DFT results

Calculations on the (10-12) surface of Y3CuGeSe7 (P63) with r2SCAN meta-GGA yield a surface energy of 0.61 J/m².
With PBE0, we obtain for ordered Mg<sub>0.75</sub>Zn<sub>0.25</sub>S (P-43m, cubic) a band gap by PBE0 of 4.78 eV.